DFT results

Sr2NiTeO6 in P-1 by r²SCAN -> density 6.15 g/cc, decomposition energy (negative if stable) -24 meV atom⁻¹, crystal binding energy relative to isolated atoms 4.89 eV per atom; vs measured: Sr2NiTeO6 (monoclinic distorted perovskite, C2/m): density 6.15 g/cm³ (X-ray density, X-ray diffraction)